Task: estimate the HSE06 hybrid DFT result for CuAl2-type Ta$_{2}$Ni (remark: doubtful: it includes the strain energy of another functional's geometry).
Answer: formation enthalpy -0.22 eV per atom